Computed values

4H-carborundum, point defect Tiᵢ, 4H polytype, charge +1, spin 3/2, about C3v symmetry, nucleus: Si with 4 C at 1.79 to 1.98 Å and 1 Ti at 2.22 Å, 2.22 Å from the atom with the most spin, mean of 3 alike by r2SCAN on HSE06 geometries (remark: the isotropic part lacks core polarization) => isotropic ²⁹Si hyperfine coupling a -5.04 MHz, axial ²⁹Si hyperfine coupling b (A∥ = a + 2b) -2.55 MHz
diamond cubic elemental silicon (space group Fd-3m), point defect Crᵢ, charge +1, spin 5/2, about Td symmetry, nucleus: Si with 4 Si at 2.35 to 2.42 Å and 1 Cr at 2.75 Å, 2.75 Å from the atom with the most spin, mean of 6 alike by PBEsol on HSE06 geometries (remark: the isotropic part lacks core polarization) => isotropic ²⁹Si hyperfine coupling a 1.36 MHz, axial ²⁹Si hyperfine coupling b (A∥ = a + 2b) -1.65 MHz
alpha-quartz silicon(IV) oxide (space group P3₂21), point defect Oᵢ, charge +1, spin 1/2, about C1 symmetry, nucleus: Si with 4 O at 1.60 to 1.63 Å, 4.03 Å from the atom with the most spin by HSE06 (remark: the isotropic part lacks core polarization) => isotropic ²⁹Si hyperfine coupling a 0.73 MHz, axial ²⁹Si hyperfine coupling b (A∥ = a + 2b) -0.20 MHz
beta-trisilicon tetranitride (space group P6₃/m), point defect Ti_Si, charge -2, spin 1, about Cs symmetry, nucleus: Si with 4 N at 1.64 to 1.74 Å, 3.17 Å from the atom with the most spin by PBEsol on HSE06 geometries (remark: the isotropic part lacks core polarization) => isotropic ²⁹Si hyperfine coupling a -10.9 MHz, axial ²⁹Si hyperfine coupling b (A∥ = a + 2b) -0.74 MHz